AlMe2Cl adsorbed on diamond(100)-(2×1), with one H on each dimer atom (coverage 0.99 × 10¹⁴ cm⁻², molecular state) was studied in r2SCAN+rVV10, where its nearest nonbonded approach of adsorbate Al to surface H equals 2.50 Å and its maximum adsorption-induced Al–Cl bond length change equals 0.012 Å.